Within transition-state theory on r2SCAN+rVV10 (no better than guessing on published processes), the initial uptake of bis(tert-butylimido)bis(dimethylamido)molybdenum after the inhibitor acetylacetone (enol) (100 Pa; a layer with a one-molecule gap in each cell wherever it stays) on W(110) (bare) against a-Si3N4 terminated by NH2 at 4.3 per nm² and NH at 4.3 per nm² (partial pressure of the precursor: 10 Pa) (remark: this method missed its lab check on sticking probabilities; first steps on ideal surfaces, not a film's selectivity; one patch of a glass that a learned potential made; the limits are for a further step that takes 1 s or no time; the slab has a lower form; this approach missed its lab check on selectivity; uptake on W(110) may be too low) is found to have a lower limit of log10 of the uptake rate on W(110) over that on Si3N4 (150 °C) of -12.2, a lower limit of log10 of the uptake rate on W(110) over that on Si3N4 (250 °C) of -12.6, a lower limit of log10 of the uptake rate on W(110) over that on Si3N4 (350 °C) of -12.9, a upper limit of log10 of the uptake rate on W(110) over that on Si3N4 (150 °C) of -6.8, a upper limit of log10 of the uptake rate on W(110) over that on Si3N4 (250 °C) of -5.8 and a upper limit of log10 of the uptake rate on W(110) over that on Si3N4 (350 °C) of -5.1.